[LC-ωPBE-D3(BJ)/SMD//B3LYP-D4] aqueous-phase Ge–H bond breaking by the OH⁻ ion in GeH(GeH3)2-H (a molecular model of germanium), 4 further explicit waters, etchant at 1 mol/L, direct path with no adduct (remark: this method missed its lab check; the change with temperature is unreliable; ωB97M-V's barriers for Ge and SiGe are far above those from measured etch rates): log10 of the Eyring rate per bond in s⁻¹ (80 °C, 1 mol/L of etchant) = -6.9
[LC-ωPBE-D3(BJ)/SMD//B3LYP-D4] aqueous-phase reaction of HO2⁻ with the silicon cluster model SiH(SiH3)2-SiH3 that breaks the Si–Si bond but not the O–O bond, 3 further explicit waters, etchant at 1 mol/L, associative path (remark: this method missed its lab check; the change with temperature is unreliable): log10 of the Eyring rate per bond in s⁻¹ (80 °C, 1 mol/L of etchant) = -3.6
[r2SCAN-D4/SMD//B3LYP-D4] the aqueous cleavage of the Si-O bond of Si(OSiH3)2F-OSiH3 (a cluster model of SiO2) by water (helped by F⁻), 3 further explicit waters, etchant at 1 mol/L, associative path (remark: this method missed its lab check; the change with temperature is unreliable): log10 of the Eyring rate per bond in s⁻¹ (80 °C, 1 mol/L of etchant) = 4.6
[LC-ωPBE-D3(BJ)/SMD//B3LYP-D4] Si–C bond-breaking reaction of Si(OH)3-CH2SiH3 (a cluster modeling SiC or SiCO) with OH⁻ in water, 1 further explicit water, etchant at 1 mol/L, associative path (remark: this method missed its lab check; the change with temperature is unreliable; with so few waters the separated reactants lie too high, so the etchant seems too reactive): log10 of the Eyring rate per bond in s⁻¹ (80 °C, 1 mol/L of etchant) = -1.7
[PBE0-D3(BJ)/SMD//B3LYP-D4] aqueous cleavage of the Si-O bond of Si(OH)2-O in the ring Si(OH)2O(Si(OH)2O)3 (a cluster model of SiO2) by F⁻, 3 further explicit waters, etchant at 1 mol/L, associative path (remark: this method missed its lab check; the change with temperature is unreliable): log10 of the Eyring rate per bond in s⁻¹ (80 °C, 1 mol/L of etchant) = 4.2
[r2SCAN-D4/SMD//B3LYP-D4] Si nitride Si-N bond cleavage by F⁻ (Si(NH2)2F-NH2 cluster, water as solvent), 3 further explicit waters, etchant at 1 mol/L, associative path (remark: this method missed its lab check; the change with temperature is unreliable; ωB97M-V's Si-N barriers are far below those from measured etch rates): log10 of the Eyring rate per bond in s⁻¹ (80 °C, 1 mol/L of etchant) = 0.4
[LC-ωPBE-D3(BJ)/SMD//B3LYP-D4] aqueous cleavage of the Si-O bond of SiF2-O in the ring SiF2O(SiH2O)2 (a cluster model of strained SiO2) by F⁻, 3 further explicit waters, etchant at 1 mol/L, associative path (remark: this method missed its lab check; the change with temperature is unreliable): log10 of the Eyring rate per bond in s⁻¹ (80 °C, 1 mol/L of etchant) = 6.1
[ωB97M-V/C-PCM//B3LYP-D4] H2PO4⁻-induced Si–O bond scission in Si(CH3)3–OSiH3 (low-k OSG cluster model) in aqueous solution, 3 further explicit waters, etchant at 1 mol/L, direct path with no adduct (remark: this method missed its lab check; the change with temperature is unreliable): log10 of the Eyring rate per bond in s⁻¹ (80 °C, 1 mol/L of etchant) = -6.1, log10 of the Eyring rate per bond in s⁻¹ (160 °C, 1 mol/L of etchant) = -4.4
[r2SCAN-D4/SMD//B3LYP-D4] the aqueous cleavage of the Si-O bond of Si(OH)2F-OSiH3 (a cluster model of SiO2) by HF with H3PO4, 3 further explicit waters, etchant at 1 mol/L, its parts already together, associative path (remark: this method missed its lab check; the change with temperature is unreliable): log10 of the Eyring rate per bond in s⁻¹ (80 °C, 1 mol/L of preassociated etchant) = 5.8, log10 of the Eyring rate per bond in s⁻¹ (160 °C, 1 mol/L of preassociated etchant) = 5.1
[LC-ωPBE-D3(BJ)/SMD//B3LYP-D4] the aqueous cleavage of the Hf-O bond of Hf(OH)3-OTi(OH)3 (a cluster model of doped or mixed HfO2) by H3PO4, 3 further explicit waters, etchant at 1 mol/L, a path on which the metal first binds the new group (remark: this method missed its lab check; the change with temperature is unreliable; the metal has fewer neighbors than in many solids, so may react far more easily than its film; the metal may hold too few waters; ωB97M-V's barriers on metals are below measured ones; forms with a further bridge, which can be much lower, were left out): log10 of the Eyring rate per bond in s⁻¹ (80 °C, 1 mol/L of etchant) = 0.7, log10 of the Eyring rate per bond in s⁻¹ (160 °C, 1 mol/L of etchant) = 2.7
[r2SCAN-D4/SMD//B3LYP-D4] bond-cleaving attack of HF, accompanied by HCl, on the Si–N bond of the Si3N4 cluster model Si(OH)3-N(SiH3)2 in water, 3 further explicit waters, etchant at 1 mol/L, its parts already together, associative path (remark: this method missed its lab check; the change with temperature is unreliable; ωB97M-V's Si-N barriers are far below those from measured etch rates): log10 of the Eyring rate per bond in s⁻¹ (80 °C, 1 mol/L of preassociated etchant) = 3.3
[LC-ωPBE-D3(BJ)/SMD//B3LYP-D4] rupture of the Si–N linkage of the Si(OH)2-NH moiety in a ring-shaped silicon nitride model cluster, Si(OH)2NH(SiH2NH)2, by the HF2⁻ ion in water, 3 further explicit waters, etchant at 1 mol/L, associative path (remark: this method missed its lab check; the change with temperature is unreliable; ωB97M-V's Si-N barriers are far below those from measured etch rates): log10 of the Eyring rate per bond in s⁻¹ (80 °C, 1 mol/L of etchant) = 1.8
[LC-ωPBE-D3(BJ)/SMD//B3LYP-D4] the aqueous cleavage of the P-O bond of PO(OH)2-OPO(OH)2 (a cluster model of phosphosilicate glass) by HF2⁻, 3 further explicit waters, etchant at 1 mol/L, associative path (remark: this method missed its lab check; the change with temperature is unreliable): log10 of the Eyring rate per bond in s⁻¹ (80 °C, 1 mol/L of etchant) = -0.4
[PBE0-D3(BJ)/SMD//B3LYP-D4] breaking of the Si-O bond in a cluster model of SiO2, Si(OSiH3)2F-OSiH3, on reaction with HCl in the aqueous phase, 3 further explicit waters, etchant at 1 mol/L, its parts already together, associative path (remark: this method missed its lab check; the change with temperature is unreliable): log10 of the Eyring rate per bond in s⁻¹ (80 °C, 1 mol/L of preassociated etchant) = -2.8
[ωB97M-V/C-PCM//B3LYP-D4] wet chemical oxidation of the Si-Si bond in silicon (cluster model Si(SiH3)(OH)F-SiH3) by aqueous HO2⁻, 3 further explicit waters, etchant at 1 mol/L, multistep oxidation (remark: this method missed its lab check; the change with temperature is unreliable): log10 of the Eyring rate per bond in s⁻¹ (80 °C, 1 mol/L of etchant) = 7.2
[ωB97M-V/C-PCM//B3LYP-D4] Ge–Si hydrolysis (cluster: GeH(SiH3)2-SiH3, model for: SiGe, reagent and solvent: water), 3 further explicit waters, in pure water, direct path with no adduct (remark: this method missed its lab check; the change with temperature is unreliable; ωB97M-V's barriers for Ge and SiGe are far above those from measured etch rates): log10 of the Eyring rate per bond in s⁻¹ (80 °C, in pure water) = -20.3, log10 of the Eyring rate per bond in s⁻¹ (160 °C, in pure water) = -15.5